Compound & Space group & System & Method & Remark & Result \\
\hline
La2ScTiO6 & P21/c & - & MACE-MPA-0 (machine-learned potential) & - & volume 13.0 Å³ per atom \\
Cu$_{2}$Pd$_{6}$Fe & #69 & - & EAM (force field) & - & shear modulus (Hill average) 49.20 GPa; Young's modulus (Hill average) 134.7 GPa; Poisson's ratio (Hill average) 0.369; longitudinal speed of sound in a polycrystal 4.660 km/s; transverse speed of sound in a polycrystal 2.122 km/s; elastic Debye temperature 296.4 K \\
In$_{3}$CuAg$_{8}$ & #156 & neutral $\mathrm{V_{Ag}}$ (site 6 of 8), calculated in a cell of 48 atoms & hybrid DFT (HSE06) & doubtful: the cells may differ in a second way, such as a distortion that only some of them made, so their differences needn't come from the stated change & density of states within about 0.4 eV of the Fermi level 0.256 states/eV per atom \\
SnIn$_{2}$Br$_{2}$I$_{2}$ & #2 & neutral $\mathrm{Sn_{In}}$, 35-atom supercell, elemental reference states & DFT (LDA) & doubtful: it includes the strain energy of another functional's geometry & defect formation energy 1.22 eV \\
PtW & #51 & - & EAM (force field) & - & volume 16.8 Å³ per atom \\
Cu$_{2}$BaO$_{2}$ & #141 & $\mathrm{Br_{O}}$, sublattice concentration 1/12 & LDA+U & doubtful: the moment doesn't fit the electron count, so bands are partly filled on this k-mesh & net spin moment of the cell 0.744 μB; largest spin moment on one atom 0.134 μB \\
InAg$_{2}$(010) surface & #62 & 6.3 Å thin film & MS1 & doubtful & density of states within about 0.2 eV of the Fermi level 0.354 states/eV per atom \\
LaScSe2 & - & (11-20) film, about 12 Å thick (on the ordered crystal's own axes), with Y for the outermost La & DFT (r2SCAN) & - & density of states within about 0.2 eV of the Fermi level 0.494 states/eV per atom \\
MgCd2ZnSe4 & P3m1 & (11-20) surface, 8.4 Å film & DFT (PBEsol) & - & ionization potential 5.96 eV \\
Ti$_{3}$B$_{4}$ & #12 & $\mathrm{Cd_{Ti}}$ (7-fold site), sublattice concentration 1/15 & r2SCAN-L & doubtful: it includes the strain energy of another functional's geometry & substitution energy 3.87 eV \\
SnPb$_{3}$Se$_{4}$ & #65 & $\mathrm{Na_{Pb}}$ (site 1 of 2), sublattice concentration 1/12 & TM & - & computed gap between filled and empty levels 0.000 eV \\
CuNi$_{2}$Mo(110) surface & #123 & 3.7 Å thin film & DFT (LDA) & doubtful & work function 5.01 eV \\